Computed values

CH3C(O)O* + O* → CH2C(O)O* + OH* step on the (10-11) surface of Ru by harmonic transition-state theory on r2SCAN+rVV10//rev-vdW-DF2 (remark: the same calculation in rev-vdW-DF2 missed its lab check on barriers) → 200 °C forward rate constant per site at unit coverages, log10(k/s⁻¹) -2.1, 300 °C forward rate constant per site at unit coverages, log10(k/s⁻¹) 0.2, 400 °C forward rate constant per site at unit coverages, log10(k/s⁻¹) 1.9, base-10 logarithm of the per-site reverse rate constant in s⁻¹ at 300 °C and unit coverages 3.4
Al(CH3)Br* → AlBr* + CH3* on Mo(321) by harmonic transition-state theory on RPBE//rev-vdW-DF2 (remark: further bonds break past the saddle) → 200 °C forward rate constant, log10(k/s⁻¹) 12.3, 300 °C forward rate constant, log10(k/s⁻¹) 12.4, 400 °C forward rate constant, log10(k/s⁻¹) 12.5, base-10 logarithm of the per-site reverse rate constant in s⁻¹ at 300 °C and unit coverages 4.1